Simulation summary

dolomite-type MgCdC2O6 [R-3], Li substituting for Mg, 1 in 4 by r2SCAN meta-GGA => a-axis length 4.794 Å, c-axis lattice parameter 15.58 Å, average distance from the dopant site to its 6 nearest neighbors 2.130 Å, volume change per atom 0.274 %
InGa6Sb7 [Imm2] by MACE-MPA-0 (machine-learned potential) => Voigt–Reuss–Hill shear modulus 24.14 GPa, Young's modulus (Voigt–Reuss–Hill average) 61.99 GPa, Poisson's ratio νH in the Hill approximation 0.284, calculated Vickers hardness (empirical relation) 3.646 GPa